Simulation summary

Cr2N (space group #162) by HSEsol -> spin contribution to the Cr magnetic moment 2.42 μB